{"compound": "wurtzite AlN", "space_group": "P63mc", "system": "S on N's site next to interstitial N, charge 0", "method": "r2SCAN meta-GGA", "remark": "such values missed their lab check, which had only other elements", "initial-state Al 2p binding-energy shift from the perfect crystal (one atom 2.1 Å from the defect's centre, the lower in value of 2 sorts there) [eV]": 0.09, "initial-state Al 2p binding-energy shift from the perfect crystal (one atom 2.1 Å from the defect's centre, the higher in value of 2 sorts there) [eV]": 0.33, "initial-state Al 2p binding-energy shift from the perfect crystal (mean over 2 atoms 2.6 Å from the defect's centre) [eV]": -0.23, "initial-state Al 2p binding-energy shift from the perfect crystal (mean over 2 atoms 3.1 Å from the defect's centre) [eV]": 0.12, "initial-state Al 2p binding-energy shift from the perfect crystal (one atom 3.4 Å from the defect's centre) [eV]": 0.24, "initial-state Al 2p binding-energy shift from the perfect crystal (mean over 2 atoms 4.8 Å from the defect's centre) [eV]": -0.26}
{"compound": "silicon-I", "system": "interstitial platinum atom, neutral, 1e20 defects/cm³, 300 K, relaxation-time approximation", "method": "HSE06 (partly with r2SCAN force constants) + T-matrix and Boltzmann transport", "remark": "the same calculation in r2SCAN missed its lab check; from a small supercell, whose images affect the defect strongly; rough, as an atom is too loosely held to be harmonic", "phonon frequency (below which 50% of the heat is carried) [THz]": 2.9, "phonon mean free path (below which 50% of the heat is carried) [nm]": 120}
{"compound": "F-terminated amorphous SiO2 (4.1 F nm⁻²)", "system": "reaction F* + HfCp(NMe2)3 → NMe2* + Hf(C5H5)F(NMe2)2 (HfCp(NMe2)3 = (cyclopentadienyl)tris(dimethylamido)hafnium), 1.45 nm² cell, gas at 10 Pa", "method": "transition-state theory on optB88-vdW//r2SCAN+rVV10", "remark": "not checked against measurements; one patch of a glass that a learned potential made; the slab has a lower form", "log10 of the rate constant of desorption of the gaseous product in s⁻¹ (250 °C)": 12.0}
{"compound": "the aqueous cleavage of the W-O bond of WO2(OH)-OWO2OH (a cluster model of WO3) by OH⁻", "system": "4 further explicit waters, etchant at 1 mol/L, hydrolysis", "method": "ωB97M-V/SMD//B3LYP-D4", "remark": "this method missed its lab check; the metal has fewer neighbors than in many solids, so may react far more easily than its film; the metal may hold too few waters; ωB97M-V's barriers on metals are below measured ones; forms with a further bridge, which can be much lower, were left out", "Gibbs energy barrier at 25 °C (largest rise from the reactants or any minimum reached first) [kJ/mol]": 55.0, "log10 of the Eyring rate per bond in s⁻¹ (25 °C, 1 mol/L of etchant)": 3.2}
{"compound": "amorphous mixed oxide of indium, gallium and zinc in the atomic proportions 2:3:1", "system": "Zn atom (bonded to 4 O; 3.95 Å from the defect) at an O vacancy holding one H (charge +1; as H on metal; the missing O was bonded to 2 In and 1 Ga; nearest metals Ga at 1.7 Å, In at 2.1 Å, In at 3.3 Å, In at 3.5 Å and Ga at 3.6 Å)", "method": "LAK on r2SCAN geometries", "remark": "such values missed their lab check; a learned potential made the glass", "quadrupole coupling C_Q of ⁶⁷Zn [MHz]": -21.1}
{"compound": "clean (10-10) surface of GaN", "system": "recoil ejection of N from the surface, kick 25° from the outward normal at a random open azimuth to the N atom, which has 3 N-Ga bonds to the surface and is outermost, 0.99 nm² cell at 0 K", "method": "PBEsol on r2SCAN geometries", "remark": "not checked against measurements", "frozen-atom removal energy (to take neutral N far away with every atom frozen) [eV]": 7.40}
{"compound": "In,Nb-codoped polar orthorhombic ZrO2 (Pca2₁) with 3.12% In and 3.12% Nb on the cation sites", "system": "stress-free, one quasi-random Zr30InNbO64 cell, uniform polarization reversal with oxygen crossing the cation planes, through Pbcm", "method": "HSE06 on r2SCAN+rVV10 geometries", "remark": "not checked against measurements", "switching barrier [meV per formula unit]": 161.6}
{"compound": "SiCl3F_ad → SiCl3_ad + F_ad on RhSi(011) (MnP-type, Si-terminated, axes b < a < c)", "method": "rev-vdW-DF2", "remark": "this method missed its lab check; further bonds break past the saddle", "activation barrier from the adsorbed reactant [eV]": 0.86, "energy of the transition state relative to the gas-phase reactant [eV]": 0.44}